[G0W0 from r2SCAN] orthorhombic CdB2O4 (cadmium metaborate) (Ama2, orthorhombic), start: r²SCAN: lowest direct QP gap from one-shot GW starting from r2SCAN = 6.36 eV, difference between the direct and fundamental band gaps (G0W0 from r2SCAN) = 0.16 eV
[G0W0 from r2SCAN] orthorhombic LiHS (lithium hydrosulfide) (Ama2, orthorhombic), start: r²SCAN: lowest direct QP gap from one-shot GW starting from r2SCAN = 6.30 eV, difference between the direct and fundamental band gaps (G0W0 from r2SCAN) = 0.00 eV
[G0W0 from r2SCAN] Li7TaO6 (R3): lowest direct QP gap from one-shot GW starting from r2SCAN = 7.48 eV, difference between the direct and fundamental band gaps (G0W0 from r2SCAN) = 0.22 eV
[G0W0 from r2SCAN] orthorhombic Na2CdS2 (Ibam, orthorhombic): lowest direct QP gap from one-shot GW starting from r2SCAN = 3.41 eV, difference between the direct and fundamental band gaps (G0W0 from r2SCAN) = 0.00 eV
[G0W0 from r2SCAN] orthorhombic LiCaH3 (Pnma, orthorhombic): lowest direct QP gap from one-shot GW starting from r2SCAN = 5.10 eV, difference between the direct and fundamental band gaps (G0W0 from r2SCAN) = 0.00 eV
[G0W0 from r2SCAN] monoclinic TlSbTeSe (Pm, monoclinic), start: r²SCAN: lowest direct QP gap from one-shot GW starting from r2SCAN = 0.78 eV, difference between the direct and fundamental band gaps (G0W0 from r2SCAN) = 0.22 eV
[G0W0 from r2SCAN] KLaO2 (R-3m), start: r²SCAN: lowest direct QP gap from one-shot GW starting from r2SCAN = 5.85 eV, difference between the direct and fundamental band gaps (G0W0 from r2SCAN) = 0.00 eV
[G0W0 from r2SCAN] rhombohedral BePO3F (R3, rhombohedral), start: r²SCAN: lowest direct QP gap from one-shot GW starting from r2SCAN = 10.83 eV, difference between the direct and fundamental band gaps (G0W0 from r2SCAN) = 0.17 eV